Calculated properties

We ran r2SCAN+rVV10 on AgSnTe2 [R-3m] (remark: metallic, and in good metals electrons carry most of the heat) and found that its bulk over shear modulus is 2.16, its longitudinal sound speed is 3.62 km/s, its transverse sound speed is 1.94 km/s, its mean sound speed is 2.16 km/s, its Debye temperature is 214 K and its minimum lattice thermal conductivity is 0.46 W/(m K).
We ran r²SCAN on Co₂LaGeN [Cmcm] (remark: metallic, and in good metals electrons carry most of the heat) and found that its bulk over shear modulus is 1.72, its longitudinal sound speed is 5.42 km/s, its transverse sound speed is 3.10 km/s, its mean sound speed is 3.45 km/s, its Debye temperature is 418 K and its minimum lattice thermal conductivity is 1.1 W/(m K).
We ran r²SCAN on Pd9AuBi2 [P4/mmm] (remark: metallic, and in good metals electrons carry most of the heat) and found that its bulk over shear modulus is 3.78, its longitudinal sound speed is 3.96 km/s, its transverse sound speed is 1.75 km/s, its mean sound speed is 1.98 km/s, its Debye temperature is 231 K and its minimum lattice thermal conductivity is 0.64 W/(m K).
When FeGaIrO6 [P-31c] is calculated with r2SCAN+U, the bulk over shear modulus is 2.10, the longitudinal sound speed is 6.50 km/s, the transverse sound speed is 3.51 km/s, the mean sound speed is 3.92 km/s, the Debye temperature is 535 K and the minimum lattice thermal conductivity is 1.6 W/(m K).
We ran r2SCAN+rVV10 on ordered Mg₀.₅Cd₀.₅Te [Pm] and found that its bulk over shear modulus is 2.41, its longitudinal sound speed is 2.77 km/s, its transverse sound speed is 1.43 km/s, its mean sound speed is 1.61 km/s, its Debye temperature is 147 K and its minimum lattice thermal conductivity is 0.30 W/(m K).
When NbVAu [P-1] is calculated with r²SCAN (remark: metallic, and in good metals electrons carry most of the heat), the bulk over shear modulus is 3.21, the longitudinal sound speed is 4.37 km/s, the transverse sound speed is 2.05 km/s, the mean sound speed is 2.31 km/s, the Debye temperature is 271 K and the minimum lattice thermal conductivity is 0.73 W/(m K).
When CuGeAsS [R3m] is calculated with r²SCAN, the bulk over shear modulus is 1.90, the longitudinal sound speed is 5.08 km/s, the transverse sound speed is 2.82 km/s, the mean sound speed is 3.14 km/s, the Debye temperature is 344 K and the minimum lattice thermal conductivity is 0.81 W/(m K).
When BiZn2O2(PO4) [Pnma] is calculated with r²SCAN, the bulk over shear modulus is 2.65, the longitudinal sound speed is 5.17 km/s, the transverse sound speed is 2.59 km/s, the mean sound speed is 2.91 km/s, the Debye temperature is 375 K and the minimum lattice thermal conductivity is 1.1 W/(m K).
We ran r²SCAN on Rh₃Sr [R3̄m] (remark: metallic, and in good metals electrons carry most of the heat) and found that its bulk over shear modulus is 3.31, its longitudinal sound speed is 4.46 km/s, its transverse sound speed is 2.07 km/s, its mean sound speed is 2.33 km/s, its Debye temperature is 263 K and its minimum lattice thermal conductivity is 0.69 W/(m K).
We ran r²SCAN on Ba2In3Ge2 [C2/m] (remark: metallic, and in good metals electrons carry most of the heat) and found that its bulk over shear modulus is 1.98, its longitudinal sound speed is 3.05 km/s, its transverse sound speed is 1.68 km/s, its mean sound speed is 1.87 km/s, its Debye temperature is 180 K and its minimum lattice thermal conductivity is 0.37 W/(m K).
When Ba3AgZn2 [P4/mmm] is calculated with r²SCAN (remark: metallic, and in good metals electrons carry most of the heat), the bulk over shear modulus is 1.67, the longitudinal sound speed is 2.82 km/s, the transverse sound speed is 1.63 km/s, the mean sound speed is 1.81 km/s, the Debye temperature is 166 K and the minimum lattice thermal conductivity is 0.32 W/(m K).
When Ga₃Cu₄La₂Ge [P4̄m2] is calculated with r²SCAN (remark: metallic, and in good metals electrons carry most of the heat), the bulk over shear modulus is 2.27, the longitudinal sound speed is 4.50 km/s, the transverse sound speed is 2.37 km/s, the mean sound speed is 2.65 km/s, the Debye temperature is 300 K and the minimum lattice thermal conductivity is 0.74 W/(m K).
When Ta4Mn [I4/m] is calculated with r²SCAN (remark: metallic, and in good metals electrons carry most of the heat), the bulk over shear modulus is 3.15, the longitudinal sound speed is 4.45 km/s, the transverse sound speed is 2.10 km/s, the mean sound speed is 2.36 km/s, the Debye temperature is 276 K and the minimum lattice thermal conductivity is 0.74 W/(m K).
We ran r2SCAN+U+rVV10 on Mn3GeBr8 [R-3m] and found that its bulk over shear modulus is 1.90, its longitudinal sound speed is 2.86 km/s, its transverse sound speed is 1.59 km/s, its mean sound speed is 1.77 km/s, its Debye temperature is 175 K and its minimum lattice thermal conductivity is 0.37 W/(m K).
When Sc₃SiC₃ [Cmcm] is calculated with r²SCAN (remark: metallic, and in good metals electrons carry most of the heat), the bulk over shear modulus is 1.52, the longitudinal sound speed is 8.88 km/s, the transverse sound speed is 5.26 km/s, the mean sound speed is 5.82 km/s, the Debye temperature is 733 K and the minimum lattice thermal conductivity is 1.9 W/(m K).
We ran r²SCAN on Al₃La₉O₂ [P3̄m1] (remark: metallic, and in good metals electrons carry most of the heat) and found that its bulk over shear modulus is 1.61, its longitudinal sound speed is 3.94 km/s, its transverse sound speed is 2.29 km/s, its mean sound speed is 2.55 km/s, its Debye temperature is 251 K and its minimum lattice thermal conductivity is 0.52 W/(m K).